We ran transition-state theory on rev-vdW-DF2//r2SCAN+rVV10 on trichloro(cyclopentadienyl)hafnium adsorbed on a full inhibitor layer of bis(dimethylamino)dimethylsilane (bound by SiMe2(NMe2)2 → SiC4H12N* + C2H6N*; 1.3 per nm²), less one molecule per cell, on clean W(110) (A = 1.48 nm², P = 10 Pa) (remark: not checked against measurements; the inhibitors move aside, over an unknown barrier; with estimated vibrations) and found that its log10 of the equilibrium fractional coverage by the intact molecule, ignoring reactions (250 °C) is 0.0.
We ran transition-state theory on rev-vdW-DF2//r2SCAN+rVV10 on Mo(CO)6 adsorbed on amorphous SiO2 slab terminated by 4.1 F per nm² (A = 1.45 nm², P = 10 Pa) (remark: not checked against measurements; one patch of a glass that a learned potential made; the slab has a lower form) and found that its log10 of the equilibrium fractional coverage by the intact molecule, ignoring reactions (250 °C) is -9.2.
When bis(ethylcyclopentadienyl)ruthenium adsorbed on a full inhibitor layer of 1,2,4-triazole (bound by triazole + NH2* → C2H2N3* + NH3; 3.4 per nm²), less one molecule per cell, on amorphous Si3N4 with 4.3×10¹⁴ cm⁻² NH2 and 4.3×10¹⁴ cm⁻² NH (A = 1.16 nm², P = 10 Pa) is calculated with transition-state theory on rev-vdW-DF2//r2SCAN+rVV10 (remark: not checked against measurements; one patch of a glass that a learned potential made; the slab has a lower form; with estimated vibrations), the log10 of the equilibrium fractional coverage by the intact molecule, ignoring reactions (250 °C) is -5.9.